{"compound": "trigonal YHfZr2 intermetallic", "space_group": "#156", "method": "MACE-MPA-0 (machine-learned potential)", "stiffness matrix element C44 [GPa]": 37.17}
{"compound": "cubic W6PtAl intermetallic", "space_group": "#200", "method": "MACE-MPA-0 (machine-learned potential)", "frequency of the lowest Γ-point optical mode (negative values denote imaginary frequencies) [cm⁻¹]": 76.95}
{"compound": "zinc blende Si0.5Ge0.5", "method": "rSCAN", "bulk elastic modulus [GPa]": 85}
{"compound": "tetragonal VFe3N (vanadium iron nitride)", "space_group": "#123", "system": "-1% isotropic strain within the (110) plane", "method": "GGA-PBEsol", "remark": "doubtful", "density of states N(E) averaged over approximately EF ± 0.2 eV [states/eV per atom]": 0.940, "spin polarisation near the Fermi level [%]": -5.51, "largest atomic spin magnetic moment [μB]": 2.208, "E_strained − E_unstrained [meV/atom]": 3.359, "average in-plane stress (tensile positive) [GPa]": -5.318}
{"compound": "WSn2S6 (tungsten tin sulfide)", "system": "2D form", "method": "LDA", "remark": "doubtful", "density of states N(E) averaged over approximately EF ± 0.2 eV [states/eV per atom]": 0.458}
{"compound": "AgGaSSe", "space_group": "Pc", "system": "P1 order with 50% unlike pairs", "method": "PET-OMAD-S (machine-learned potential)", "E_f [eV per atom]": -0.46}
{"compound": "trigonal RuCo2Si6 (ruthenium cobalt silicide)", "space_group": "#164", "method": "r²SCAN", "remark": "without LO-TO splitting", "highest phonon wavenumber at q = 0 (without LO–TO splitting) [cm⁻¹]": 395}
{"compound": "Mn3AlC", "space_group": "Pm-3m", "system": "-2.4% uniaxial strain along [110], other dimensions held", "method": "revPBE", "density of states N(E) averaged over approximately EF ± 0.2 eV [states/eV per atom]": 0.712, "spin polarisation near the Fermi level [%]": -40.34, "largest atomic spin magnetic moment [μB]": 1.307, "expt.": "unstrained Mn3AlC (perovskite type, Pm-3m): ordered moment = 1.25 μB (for Mn)"}
{"compound": "CuAu-ordered Ga2PAs", "space_group": "P-4m2", "method": "PBE+D3(BJ)", "mean atomic volume [A^3/atom]": 21.6}
{"compound": "LiFeNb2O6", "space_group": "Pmm2", "system": "at 8 GPa", "method": "r²SCAN", "net magnetic moment μ [μB per atom]": 0.31}
{"compound": "rhombohedral BiFeO3", "space_group": "R3c", "system": "+1% biaxial strain in the (0001) plane", "method": "LDA", "largest atomic spin magnetic moment [μB]": 3.868, "expt.": "unstrained BiFeO3 (R3c): ordered moment = 3.8 μB (for Fe, approximate)"}
{"compound": "rhombohedral ordered Sn0.25Si0.75", "space_group": "#160", "method": "PET-MAD-S 1.6 (machine-learned potential)", "mean atomic volume [A^3/atom]": 23.6}